DFT (r2SCAN) run on orthorhombic O4SeSn (Ima2) finished: root-mean-square displacement of tin atoms along a at 298 K = 0.070 angstrom, u_rms(Sn) along b at 298 K = 0.083 angstrom, rms vibrational amplitude of tin in the c direction at 298 K = 0.071 angstrom, root-mean-square displacement of selenium atoms along a at 298 K = 0.088 angstrom, u_rms(Se) along b at 298 K = 0.082 angstrom, rms vibrational amplitude of selenium in the c direction at 298 K = 0.088 angstrom
DFT (r2SCAN) run on monoclinic HoK3O8P2 (P2_1/m) finished: root-mean-square displacement of phosphorus atoms along a at 298 K = 0.077 angstrom, u_rms(P) along b at 298 K = 0.074 angstrom, rms vibrational amplitude of phosphorus in the c direction at 298 K = 0.070 angstrom, root-mean-square displacement of oxygen atoms along a at 298 K = 0.107 angstrom, u_rms(O) along b at 298 K = 0.107 angstrom, rms vibrational amplitude of oxygen in the c direction at 298 K = 0.096 angstrom